Simulation summary

Crystal, Case, Theory, Remark, Result
gaseous Mg(NMe2)(OH), name: (dimethylamido)(hydroxo)magnesium, B2GP-PLYP-D3(BJ)//ωB97X-D3(BJ), not checked against measurements, VIE 7.57 eV; electron affinity E(optimized neutral) − E(optimized anion) 0.38 eV; VDE of the anion 1.00 eV
gaseous SiCl2(SMe), name: dichloro(methanethiolato)silicon, ωB97M-V//ωB97X-D3(BJ), not checked against measurements, VIE 8.18 eV; ionization energy (adiabatic) 7.01 eV; EA_v 1.69 eV; electron affinity E(optimized neutral) − E(optimized anion) 2.72 eV; VDE of the anion 3.49 eV
gaseous InMe(acac), name: (acetylacetonato)(methyl)indium, PBE0-D3(BJ)//ωB97X-D3(BJ), not checked against measurements, VIE 6.85 eV; ionization energy (adiabatic) 5.76 eV; EA_v 0.84 eV; electron affinity E(optimized neutral) − E(optimized anion) 1.45 eV; VDE of the anion 2.03 eV
gaseous SnMe4, name: tetramethyltin, B2GP-PLYP-D3(BJ)//ωB97X-D3(BJ), not checked against measurements, VIE 9.57 eV; ionization energy (adiabatic) 8.56 eV